Computed values

## Cu2ZnCdGa2S6 (space group P1), +2.4% biaxial strain in the (001) plane, other dimensions held
GW (G₀W₀@PBE) results
theoretical minimum direct band gap: 0.793 eV

## La2YIn3Se6 (space group No. 12)
r2SCAN meta-GGA results
K0: 38 GPa